Simulation summary

the gas-phase dissociation SiMe3(SMe) → SiMe2(SMe) + CH3
functional: r2SCAN-D4//ωB97X-D3(BJ)
remark: not checked against measurements
bond dissociation energy at 0 K: 3.52 eV

gas-phase dissociation GaCl(NMe2) → Ga(NMe2) + Cl
functional: ωB97M-V//ωB97X-D3(BJ)
remark: not checked against measurements
bond dissociation energy at 0 K: 2.42 eV

dissociation of SiH2FI into SiHFI and H in the gas phase
functional: r2SCAN-D4//ωB97X-D3(BJ)
remark: not checked against measurements
bond dissociation energy at 0 K: 3.66 eV

dissociation of CHCl2I into CHCl2 and I in the gas phase
functional: B2GP-PLYP-D3(BJ)//ωB97X-D3(BJ)
remark: not checked against measurements
bond dissociation energy at 0 K: 1.83 eV

gas-phase dissociation AlMe(SMe) → Al(SMe) + CH3
functional: CCSD(T)//ωB97X-D3(BJ)
remark: not checked against measurements
bond dissociation energy at 0 K: 1.69 eV

the gas-phase dissociation TeMe(vinyl) → Te(vinyl) + CH3
functional: B2GP-PLYP-D3(BJ)//ωB97X-D3(BJ)
remark: not checked against measurements
bond dissociation energy at 0 K: 2.18 eV

gas-phase dissociation ScCl3(OMe2) → ScCl2(OMe2) + Cl
functional: ωB97M-V//ωB97X-D3(BJ)
remark: not checked against measurements
bond dissociation energy at 0 K: 5.16 eV

dissociation of GeCl2(OH2) into GeCl(OH2) and Cl in the gas phase
functional: PBE0-D3(BJ)//ωB97X-D3(BJ)
remark: not checked against measurements
bond dissociation energy at 0 K: 4.17 eV